According to DFT (PBEsol), CoNi2 (P-3m1) (applied [1-100]–[0001] shear of +6.75%) has a density of states within about 0.2 eV of the Fermi level of 1.194 states/eV per atom, a mean Fermi velocity of 3.053 10⁵ m/s, a spin polarisation near the Fermi level of -73.69 %, a largest spin moment on one atom of 1.664 μB, an energy relative to the unstrained cell of 13.19 meV/atom and a shear stress of 5.765 GPa.
According to DFT (PBEsol), RuIrGeSi (P21) has a density of states within about 0.2 eV of the Fermi level of 0.723 states/eV per atom.
According to DFT (PBEsol), ordered Hf0.5Zr0.5 (P-6m2) (+3% biaxial strain in (0001), no Poisson relaxation) has a density of states within about 0.2 eV of the Fermi level of 0.912 states/eV per atom, a mean Fermi velocity of 3.179 10⁵ m/s, an energy relative to the unstrained cell of 27.85 meV/atom and a mean in-plane stress, positive in tension of 6.394 GPa.
At the MS2 level, WMo2 (P-3m1) shows a density of states within about 0.2 eV of the Fermi level of 0.527 states/eV per atom and a mean Fermi velocity of 7.814 10⁵ m/s.
According to DFT (PBE), PtPd2 (I4/mmm) (uniaxial strain ε = -1% along [100]) has a density of states within about 0.2 eV of the Fermi level of 2.102 states/eV per atom, an energy relative to the unstrained cell of 0.839 meV/atom and a uniaxial stress, positive in tension of -1.759 GPa.
At the DFT (PBE) level, Ag2PtZn (P4/mmm) shows a density of states within about 0.2 eV of the Fermi level of 0.318 states/eV per atom.
According to r2SCAN meta-GGA, MnFeCo3Ni3 (P-4m2) ((001) biaxial strain, ε = -3%) (remark: doubtful: two programs disagree under PBEsol) has a density of states within about 0.2 eV of the Fermi level of 0.555 states/eV per atom and a spin polarisation near the Fermi level of -43.80 %.
At the LAK level, VTi3Si2Ge2 (Pm) (keeping the HfTi3Si2Ge2 lattice) shows a density of states within about 0.2 eV of the Fermi level of 0.523 states/eV per atom.
According to DFT (PBE), tungsten phosphide (Fm-3m) has a density of states within about 0.2 eV of the Fermi level of 1.048 states/eV per atom and an energy relative to the WC type structure of 801.6 meV/atom.
At the DFT-LDA level, La2BiAlO6 (P4/mmm) (remark: doubtful) shows a density of states within about 0.2 eV of the Fermi level of 0.323 states/eV per atom.
At the DFT (PBEsol) level, LaRu2Ge2 (I4/mmm) (+2% biaxial strain in (110), no Poisson relaxation) shows a density of states within about 0.2 eV of the Fermi level of 0.471 states/eV per atom, an energy relative to the unstrained cell of 13.21 meV/atom and a mean in-plane stress, positive in tension of 5.416 GPa.
At the TPSS level, Ti2VMoN2 (Imm2) shows a density of states within about 0.2 eV of the Fermi level of 0.709 states/eV per atom.
At the DFT (PBEsol) level, Co2PtPdSi4 (Pm) shows a density of states within about 0.2 eV of the Fermi level of 0.266 states/eV per atom.
At the DFT (PBEsol) level, CoZnTe2 (R3m) (-1.5% uniaxial strain along [1-100]) shows a density of states within about 0.2 eV of the Fermi level of 0.696 states/eV per atom, a mean Fermi velocity of 3.524 10⁵ m/s, a spin polarisation near the Fermi level of -11.98 %, a largest spin moment on one atom of 1.237 μB, an energy relative to the unstrained cell of 0.937 meV/atom and a uniaxial stress, positive in tension of -0.725 GPa.
According to RPBE, ZrNb2MoN4 (Cm) has a density of states within about 0.2 eV of the Fermi level of 0.302 states/eV per atom.
According to r2SCAN meta-GGA, NbW2Mo3 (C2/m) ((010) biaxial strain, ε = +1.6%) has a density of states within about 0.2 eV of the Fermi level of 0.438 states/eV per atom, an energy relative to the unstrained cell of 10.21 meV/atom and a mean in-plane stress, positive in tension of 6.382 GPa.
At the r2SCAN meta-GGA level, WNb (Cmmm) (keeping the WMo lattice) shows a density of states within about 0.2 eV of the Fermi level of 0.528 states/eV per atom and a mean Fermi velocity of 8.523 10⁵ m/s.
According to PBE+rVV10L, RuFe (Cm) (+1% biaxial strain in (001), no Poisson relaxation) (remark: doubtful) has a density of states within about 0.2 eV of the Fermi level of 1.495 states/eV per atom.
According to DFT (PBEsol), LuVCd (I4mm) (remark: not the ground state) has a density of states within about 0.2 eV of the Fermi level of 1.004 states/eV per atom, a mean Fermi velocity of 2.059 10⁵ m/s, a spin polarisation near the Fermi level of 22.94 % and a largest spin moment on one atom of 2.456 μB.
According to PW91, LaNiZnSi (Cmmm) has a density of states within about 0.2 eV of the Fermi level of 0.780 states/eV per atom.
According to TPSS, IrPtGe2 (Pmn21) (external pressure of 6 GPa) has a density of states within about 0.2 eV of the Fermi level of 0.141 states/eV per atom.
According to vdW-DF-C09, LuYIn4Ga2 (Pmm2) (+2% biaxial strain in the (001) plane) has a density of states within about 0.2 eV of the Fermi level of 0.410 states/eV per atom, an energy relative to the unstrained cell of 6.684 meV/atom and a mean in-plane stress, positive in tension of 2.242 GPa.
At the vdW-DF-cx level, PdGeO2 (R-3m) shows a density of states within about 0.2 eV of the Fermi level of 0.620 states/eV per atom and a mean Fermi velocity of 2.472 10⁵ m/s.
According to DFT (PBE), Zr6FeTe2 (P-62m) has a density of states within about 0.2 eV of the Fermi level of 0.821 states/eV per atom.